Simulation summary

Calculations on the F-decorated Σ3(112)/[11̄0] STGB in fcc-Ir (1.38 solutes per nm² of boundary) with r²SCAN (remark: this method missed its lab check) yield a min. E_seg, E(most stable segregation site) − E(most stable site in bulk Ir) of -1.45 eV.
With RPBE, we obtain for migration of indium in the plane of the coincidence interface between Ir(111) and the Ti-terminated (111) face of TiN (16:13 coincidence cell, rotation angle 13.9°, TiN strained by 0.8% and 0.8%) (remark: the same calculation in r2SCAN missed its lab check; an idealized interface; metastable, as the host can rebuild around the defect) a segregation energy relative to the most stable site in bulk Ir (negative = favourable) of -0.39 eV.